First-principles data

[rev-vdW-DF2] alpha-Cl3Ti, nanosheet, 1 layer: energy of formation = -1.73 eV per atom
[PBEsol] cubic BiFe4Sb3V4 in P-43m: energy of formation = -0.16 eV per atom
[PET-OMat-S (machine-learned potential)] hexagonal LaPbSiZn3 in P6_3/mmc: energy of formation = -0.02 eV per atom
[LDA] orthorhombic K2Se3 in Cmc2_1: energy of formation = -0.83 eV per atom
[PBE+D3] rhombohedral SSb2Te2 in R3m, nanosheet, 1 layer (remark: doubtful: it includes the strain energy of another functional's geometry): energy of formation = -0.07 eV per atom
[LDA] monoclinic ordered Mg0.5Cd0.5I2 in C2/m, nanosheet, 1 layer (remark: doubtful: it includes the strain energy of another functional's geometry): energy of formation = -1.13 eV per atom
[PET-OMat-S (machine-learned potential)] monoclinic Al3GeMo3Si2 in C2: energy of formation = -0.35 eV per atom
[PBE] rhombohedral ErSeTeTl in R3m: energy of formation = -1.14 eV per atom